[r2SCAN meta-GGA] rutile GeO2 (P4_2/mnm, #136): density = 6.19 g/cm³, energy relative to competing phases = -471 meV/atom, cohesive energy (E_coh) = 4.97 eV atom⁻¹ [measured: density 6.239 g/cm³ (α, tetragonal, 293 K), cohesive energy 340.9 kcal/mol (rutile)]